Simulation summary

1. trigonal V$_6$CN$_2$ [No. 162], on the lattice of Ta6CN2: DFT-HSE06 theoretical energy band gap 0.0 eV
2. tetragonal AgGa$_3$ [No. 123]: DFT-PBEsol theoretical energy band gap 0.0 eV
3. monoclinic InGa$_2$Te$_2$Se [No. 8]: rev-vdW-DF2 theoretical energy band gap 0.8 eV
4. BSeF [Amm2]: HSE06+D3 theoretical energy band gap 3.2 eV